Q: What does r2SCANh give for MgZnIn4Ge2N8 in Pm?
A: The calculated band gap is 1.85 eV.

Q: What does r2SCAN give for YTaIr2Sb2 in Pmm2?
A: The calculated band gap is 0.08 eV.